Within r²SCAN+rVV10, non-crystalline Hf-Zr-Al-O (cation ratio Hf:Zr:Al = 40:35:25) (remark: a learned potential made the glass) is found to have a material density of 6.685 g/cm³, a Young's modulus of elasticity of 135 GPa, an average cation coordination number of 5.87, a mean bond distance of 2.048 Å and a formation energy relative to the pure elements of -3.58 eV atom⁻¹.
non-crystalline Si-Na-Zr-O (cation ratio Si:Na:Zr = 73:20:7) was studied in r²SCAN+rVV10 (remark: a learned potential made the glass), where its material density equals 2.588 g/cm³, its Young's modulus of elasticity equals 65.8 GPa, its average cation coordination number equals 4.42, its mean bond distance equals 1.872 Å and its formation energy relative to the pure elements equals -2.94 eV atom⁻¹.
non-crystalline germanium-antimony-tellurium-selenium (41 at.% Ge, 28 at.% Sb, 15 at.% Te and 16 at.% Se) was studied in r²SCAN+rVV10 (remark: a learned potential made the glass), where its material density equals 5.484 g/cm³, its Young's modulus of elasticity equals 34.8 GPa, its mean coordination number equals 3.16, its mean bond distance equals 2.640 Å and its formation energy relative to the pure elements equals 0.0424 eV atom⁻¹.
non-crystalline (Hf0.73Ti0.27)O2 was studied in r²SCAN+rVV10 (remark: a learned potential made the glass), where its material density equals 8.174 g/cm³, its Young's modulus of elasticity equals 147 GPa, its average cation coordination number equals 6.33, its mean bond distance equals 2.070 Å and its formation energy relative to the pure elements equals -3.62 eV atom⁻¹.
Within r²SCAN+rVV10, non-crystalline Hf-Ti-Al-O (cation ratio Hf:Ti:Al = 47:27:26) (remark: a learned potential made the glass) is found to have a material density of 6.662 g/cm³, a Young's modulus of elasticity of 145 GPa, an average cation coordination number of 5.78, a mean bond distance of 2.003 Å and a formation energy relative to the pure elements of -3.48 eV atom⁻¹.
non-crystalline arsenic-tellurium-selenium (40 at.% As, 29 at.% Te and 31 at.% Se) was studied in r²SCAN+rVV10 (remark: a learned potential made the glass), where its material density equals 4.944 g/cm³, its Young's modulus of elasticity equals 17.2 GPa, its mean coordination number equals 2.42, its mean bond distance equals 2.541 Å and its formation energy relative to the pure elements equals 0.0443 eV atom⁻¹.
non-crystalline Sn-Si-W-O (cation ratio Sn:Si:W = 67:25:8) was studied in r²SCAN+rVV10 (remark: a learned potential made the glass), where its material density equals 5.482 g/cm³, its Young's modulus of elasticity equals 95.9 GPa, its average cation coordination number equals 5.25, its mean bond distance equals 1.957 Å and its formation energy relative to the pure elements equals -2.03 eV atom⁻¹.
Within r²SCAN+rVV10, non-crystalline Sn-Ga-O (cation ratio Sn:Ga = 67:33) (remark: a learned potential made the glass) is found to have a material density of 6.147 g/cm³, a Young's modulus of elasticity of 121 GPa, an average cation coordination number of 5.51, a mean bond distance of 2.019 Å and a formation energy relative to the pure elements of -1.80 eV atom⁻¹.
amorphous In35Ga33Zn32 oxide was studied in r²SCAN+rVV10 (remark: a learned potential made the glass), where its material density equals 5.994 g/cm³, its Young's modulus of elasticity equals 103 GPa, its average cation coordination number equals 4.86, its mean bond distance equals 2.032 Å and its formation energy relative to the pure elements equals -1.79 eV atom⁻¹.
non-crystalline Si-Zr-Al-O (cation ratio Si:Zr:Al = 59:24:17) was studied in r²SCAN+rVV10 (remark: a learned potential made the glass), where its material density equals 3.101 g/cm³, its Young's modulus of elasticity equals 83.4 GPa, its average cation coordination number equals 4.44, its mean bond distance equals 1.796 Å and its formation energy relative to the pure elements equals -3.12 eV atom⁻¹.
Within r²SCAN+rVV10, non-crystalline Si-Ba-O (cation ratio Si:Ba = 75:25) (remark: a learned potential made the glass) is found to have a material density of 3.282 g/cm³, a Young's modulus of elasticity of 60.1 GPa, an average cation coordination number of 4.89, a mean bond distance of 2.098 Å and a formation energy relative to the pure elements of -3.09 eV atom⁻¹.
non-crystalline IGZO (In:Ga:Zn = 40:33:27) was studied in r²SCAN+rVV10 (remark: a learned potential made the glass), where its material density equals 6.002 g/cm³, its Young's modulus of elasticity equals 105 GPa, its average cation coordination number equals 4.89, its mean bond distance equals 2.035 Å and its formation energy relative to the pure elements equals -1.80 eV atom⁻¹.
Within r²SCAN+rVV10, non-crystalline Ti/Mg-doped SiO2 (16 cation % Ti and 5 cation % Mg) (remark: a learned potential made the glass) is found to have a material density of 2.338 g/cm³, a Young's modulus of elasticity of 62.2 GPa, an average cation coordination number of 4.06, a mean bond distance of 1.675 Å and a formation energy relative to the pure elements of -3.01 eV atom⁻¹.
non-crystalline (La0.72Y0.28)2O3 was studied in r²SCAN+rVV10 (remark: a learned potential made the glass), where its material density equals 5.799 g/cm³, its Young's modulus of elasticity equals 75.0 GPa, its average cation coordination number equals 6.00, its mean bond distance equals 2.390 Å and its formation energy relative to the pure elements equals -3.68 eV atom⁻¹.
non-crystalline In-Sn-W-O (cation ratio In:Sn:W = 58:26:16) was studied in r²SCAN+rVV10 (remark: a learned potential made the glass), where its material density equals 6.822 g/cm³, its Young's modulus of elasticity equals 97.9 GPa, its average cation coordination number equals 5.69, its mean bond distance equals 2.092 Å and its formation energy relative to the pure elements equals -1.87 eV atom⁻¹.
amorphous Si72B11Al10La7 oxynitride with 38% N was studied in r²SCAN+rVV10 (remark: a learned potential made the glass), where its material density equals 2.932 g/cm³, its Young's modulus of elasticity equals 121 GPa, its average cation coordination number equals 4.13, its mean bond distance equals 1.784 Å and its formation energy relative to the pure elements equals -2.21 eV atom⁻¹.
amorphous Hf92Mg8 oxide was studied in r²SCAN+rVV10 (remark: a learned potential made the glass), where its material density equals 9.178 g/cm³, its Young's modulus of elasticity equals 159 GPa, its average cation coordination number equals 6.34, its mean bond distance equals 2.101 Å and its formation energy relative to the pure elements equals -3.69 eV atom⁻¹.
Within r²SCAN+rVV10, non-crystalline indium-selenium-sulfur (19 at.% In, 54 at.% Se and 27 at.% S) (remark: a learned potential made the glass) is found to have a material density of 4.295 g/cm³, a Young's modulus of elasticity of 20.0 GPa, a mean coordination number of 2.84, a mean bond distance of 2.515 Å and a formation energy relative to the pure elements of -0.205 eV atom⁻¹.
Within r²SCAN+rVV10, non-crystalline Si-B-Al-O (cation ratio Si:B:Al = 55:26:19) (remark: a learned potential made the glass) is found to have a material density of 2.196 g/cm³, a Young's modulus of elasticity of 60.1 GPa, an average cation coordination number of 3.77, a mean bond distance of 1.593 Å and a formation energy relative to the pure elements of -2.87 eV atom⁻¹.
Within r²SCAN+rVV10, amorphous Hf54Zr27Y10Si9 oxide (remark: a learned potential made the glass) is found to have a material density of 7.354 g/cm³, a Young's modulus of elasticity of 135 GPa, an average cation coordination number of 6.23, a mean bond distance of 2.107 Å and a formation energy relative to the pure elements of -3.66 eV atom⁻¹.
Within r²SCAN+rVV10, non-crystalline Si39.6Al3O5.2N52.3 (remark: a learned potential made the glass) is found to have a material density of 3.022 g/cm³, a Young's modulus of elasticity of 249 GPa, an average cation coordination number of 4.04, a mean bond distance of 1.745 Å and a formation energy relative to the pure elements of -1.24 eV atom⁻¹.
non-crystalline Si34.9Mg3.5O38.2N23.4 was studied in r²SCAN+rVV10 (remark: a learned potential made the glass), where its material density equals 2.635 g/cm³, its Young's modulus of elasticity equals 128 GPa, its average cation coordination number equals 4.03, its mean bond distance equals 1.716 Å and its formation energy relative to the pure elements equals -2.14 eV atom⁻¹.
Within r²SCAN+rVV10, amorphous In56Sn37Ge7 oxide (remark: a learned potential made the glass) is found to have a material density of 6.650 g/cm³, a Young's modulus of elasticity of 111 GPa, an average cation coordination number of 5.73, a mean bond distance of 2.107 Å and a formation energy relative to the pure elements of -1.78 eV atom⁻¹.
amorphous Si79Mg16Zr5 oxide was studied in r²SCAN+rVV10 (remark: a learned potential made the glass), where its material density equals 2.490 g/cm³, its Young's modulus of elasticity equals 70.0 GPa, its average cation coordination number equals 4.10, its mean bond distance equals 1.715 Å and its formation energy relative to the pure elements equals -2.98 eV atom⁻¹.